crystal	space group	method	shear modulus [GPa]	Young's modulus [GPa]
Nb3RuPtB4	Pmmn, #59	DFT (PBEsol)	149	382
VO2	C2/m, #12	r2SCAN meta-GGA	45	118
Ni3Be2	P4/mmm, #123	r2SCAN meta-GGA	106	270
LaMn7Pt24	Pm-3m, #221	r2SCAN meta-GGA	74	198
BaSrTiGeO6	F-43m, #216	r2SCAN meta-GGA	123	302
Nb4XeF22	P1	r2SCAN+rVV10	7	17
CoGa2S4	I-4	r2SCAN meta-GGA	31	78
Fe3Pd	Pm-3n, #223	r2SCAN meta-GGA	81	210
vysotskite (PdS)	-	r2SCAN meta-GGA	36	98
Ba3As2Se6	R3c, #161	r2SCAN+rVV10	16	40
Li29MgZnO(CN2)15(NH2)	Cm, #8	r2SCAN+rVV10	14	38
AsTe2	C2, #5	r2SCAN+rVV10	9	22
LiTaWO6	R3, #146	r2SCAN meta-GGA	63	157
Rb2NbO3	C2/m, #12	r2SCAN meta-GGA	24	63
As9S7	P1, #1	r2SCAN+rVV10	7	17
Ni16CoSi7O32	Cm, #8	r2SCAN+U	79	203
Ga5Al3GeO14	Cm, #8	r2SCAN meta-GGA	94	241
Ni2B	Fm-3m	r2SCAN meta-GGA	83	224
Ca5YWO5NF6	P1, #1	r2SCAN+rVV10	48	125
Ca2BeZn3P4	P21/m, #11	r2SCAN meta-GGA	53	130
CsBiTe2	R-3m, #166	r2SCAN+rVV10	16	40
MgCrZr2N4	I-4m2, #119	r2SCAN meta-GGA	152	369
BAsSe3	P21/c, #14	r2SCAN+rVV10	5	13
PbReO4	Cmcm	r2SCAN meta-GGA	65	164